formula	symmetry	method	result
Sc$_6$Ni$_5$Ru	Cmmm	r2SCAN	mean atoms-in-molecules (AIM) basin volume for Sc 10.7 Å³; mean atoms-in-molecules (AIM) basin volume for Ni 20.1 Å³; mean atoms-in-molecules (AIM) basin volume for Ru 24.2 Å³
HfRuAl5	P4/mmm	r2SCAN	mean atoms-in-molecules (AIM) basin volume for Hf 16.4 Å³; mean atoms-in-molecules (AIM) basin volume for Ru 36.4 Å³; mean atoms-in-molecules (AIM) basin volume for Al 12.8 Å³
Co$_4$AgGa$_5$	P4/mmm	r2SCAN	mean atoms-in-molecules (AIM) basin volume for Co 12.0 Å³; mean atoms-in-molecules (AIM) basin volume for Ag 17.6 Å³; mean atoms-in-molecules (AIM) basin volume for Ga 12.2 Å³
Cs$_2$Sn$_3$Br$_8$	C2/m	r²SCAN+rVV10	mean atoms-in-molecules (AIM) basin volume for Cs 40.2 Å³; mean atoms-in-molecules (AIM) basin volume for Sn 23.9 Å³; mean atoms-in-molecules (AIM) basin volume for Br 41.2 Å³
BaAu2SiSe3S	P1	r²SCAN+rVV10	mean atoms-in-molecules (AIM) basin volume for Ba 28.4 Å³; mean atoms-in-molecules (AIM) basin volume for Au 26.7 Å³; mean atoms-in-molecules (AIM) basin volume for Si 7.8 Å³; mean atoms-in-molecules (AIM) basin volume for Se 30.7 Å³; mean atoms-in-molecules (AIM) basin volume for S 27.9 Å³
Mn2FeAl	Pmm2	r2SCAN	mean atoms-in-molecules (AIM) basin volume for Mn 13.7 Å³; mean atoms-in-molecules (AIM) basin volume for Fe 16.2 Å³; mean atoms-in-molecules (AIM) basin volume for Al 9.6 Å³
Ba$_2$Pt$_5$Au$_{12}$	R$\bar{3}$m	r2SCAN	mean atoms-in-molecules (AIM) basin volume for Ba 23.4 Å³; mean atoms-in-molecules (AIM) basin volume for Pt 18.2 Å³; mean atoms-in-molecules (AIM) basin volume for Au 19.5 Å³
SrPd$_2$Zn$_3$	P6/mmm	r2SCAN	mean atoms-in-molecules (AIM) basin volume for Sr 18.8 Å³; mean atoms-in-molecules (AIM) basin volume for Pd 20.7 Å³; mean atoms-in-molecules (AIM) basin volume for Zn 16.6 Å³